First-principles data

When K on In's site in InAl3As4 in P-43m (an ordered alloy) is calculated with r²SCAN (remark: this charge state isn't settled), the distance from the K atom to its nearest neighbour, As (charge +1) is 2.93 Å and the displacement of the K atom from the lattice site (charge +1) is 0.71 Å. We ran HSE06 on interstitial K in luzonite Ga3AlAs4 in P-43m (an ordered alloy) (remark: this charge state isn't settled) and found that its distance from the K atom to its nearest neighbour, As (charge -1) is 2.85 Å.